First-principles data

orthorhombic Ba4SeS3 [Cmmm, #65], electrons; r2SCAN + spin-orbit coupling; Seebeck coefficient at 300 K and a carrier concentration of 1e+18 cm⁻³ -502 μV/K; Seebeck coefficient at 300 K and a carrier concentration of 1e+19 cm⁻³ -306 μV/K; Seebeck coefficient at 300 K and a carrier concentration of 1e+20 cm⁻³ -129 μV/K; Seebeck coefficient at 300 K and a carrier concentration of 1e+21 cm⁻³ -32 μV/K